First-principles data

Q: What does DFT (PBE) give for Cu3Sc2AlO6 [C2/m] (remark: without LO-TO splitting)?
A: The highest phonon wavenumber at q = 0 (without LO–TO splitting) is 686 cm^-1.

Task: estimate the DFT (PBE) result for trigonal ordered In$_{0.5}$Ga$_{0.5}$N [P3m1] (remark: without LO-TO splitting).
Answer: highest phonon wavenumber at q = 0 (without LO–TO splitting) 622 cm^-1

Q: What does SevenNet-0 (machine-learned potential) give for tetragonal Ga$_{5}$In$_{5}$La$_{2}$Ni [I-4m2] (remark: without LO-TO splitting)?
A: The highest phonon wavenumber at q = 0 (without LO–TO splitting) is 220 cm^-1.

Q: What does MACE-MPA-0 (machine-learned potential) give for SnGe2O6 [C222] (on the lattice of TiGe2O6) (remark: without LO-TO splitting)?
A: The highest phonon wavenumber at q = 0 (without LO–TO splitting) is 958 cm^-1.